Simulation summary

hydroxylated monoclinic ZrO2(-111), with 4.5 bridging OH per nm², surface Zr atom (bonded to 6 O; 1.4 Å below the adsorbate-free surface's top heavy atom) beside intact adsorbed acetone, coverage 0.75 per nm² by HSE06 ΔSCF on r2SCAN+rVV10 geometries (remark: its lab check passed, but had no case like this; a bond of the surface opens; less sure for a transition metal in a compound) → Zr 3d5/2 relative binding energy (substrate line set to zero) 0.41 eV